| Compound | Space group | Theory | Remark | Isotropic shear modulus μ (Hill approximation) [GPa] | Hill Young's modulus E_H [GPa] | C11 [GPa] | C12 [GPa] | C13 [GPa] | C33 [GPa] |
|---|---|---|---|---|---|---|---|---|---|
| CoNi2Ge | P4/mmm | r2SCAN+rVV10 | doubtful | 84.85 | 223.0 | 280.4 | 156.3 | 158.2 | 293.7 |
| VCuZn2 | P4/mmm | PET-OMat-S (machine-learned potential) | not the ground state | 49.09 | 128.7 | 153.7 | 96.10 | 97.31 | 135.0 |